Simulation summary

r2SCAN-D4//ωB97X-D3(BJ) run on gaseous TaCl2(OH)⁻, doublet, rearranged, anion of: dichloro(hydroxo)tantalum finished: electronic energy of the quartet relative to the doublet = 0.13 eV
B2GP-PLYP-D3(BJ)//ωB97X-D3(BJ) run on gaseous Ni(OH)(dmap)⁺, doublet, cation of: (1-dimethylamino-2-propoxo)(hydroxo)nickel (remark: spin-contaminated) finished: electronic energy of the quartet relative to the doublet = 0.73 eV